With TM, we obtain for Pt₄NiCu₅ (space group P4/mmm) (-1% (001) biaxial strain) a magnetic moment of 0.05 μB/atom.
With PET-OMAD-S (machine-learned potential), we obtain for Cu₃Ga₂Sn (space group Amm2) (remark: without LO-TO splitting) a highest zone-center phonon of 183 cm-1.
With PBEsol, we obtain for BaPt₂BiSb (space group P2₁/m) a formation energy of -0.74 eV/atom.
Calculations on In₄CdS₃ (space group P2/c) with PET-OMAD-S (machine-learned potential) yield a formation energy of -0.32 eV/atom.
With PET-MAD-S 1.6 (machine-learned potential), we obtain for RbAuF₆ (space group R3̄m) an elastic constant C44 of 6.68 GPa, a Poisson's ratio (Hill average) of 0.275, a longitudinal speed of sound in a polycrystal of 2.497 km/s, a transverse speed of sound in a polycrystal of 1.391 km/s and an elastic Debye temperature of 181.3 K.
With PBEsol, we obtain for Cu₂Co₂TeO₆ (space group C2/m) a volume of 11.1 Å³/atom.
Calculations on zincblende SiGe (-1.2% axial strain in the [001] direction) with LDA yield an energy relative to the unstrained cell of 1.065 meV/atom and a uniaxial stress, positive in tension of -1.340 GPa.
Calculations on MgYCu₂ (space group Fm3̄m) with WC yield a computed band gap of 0.00 eV.
With HSE06, we obtain for Cr₂FeN (space group P6₃/mmc) a computed band gap of 0.00 eV.
Calculations on tetragonal CsPbBr₃ with r2SCANh yield a computed smallest direct gap of 2.709 eV.
With HSE06+D3(BJ), we obtain for C₆Cl₂N₂S₄ (space group P2₁/c) (pressure: 2 GPa) a computed smallest direct gap of 1.288 eV and a hole mass (harmonic mean over directions) of 2.810 m_e.
Calculations on Cr₃Ir₇ (space group C2/m) with PBEsol yield a volume of 13.3 Å³/atom.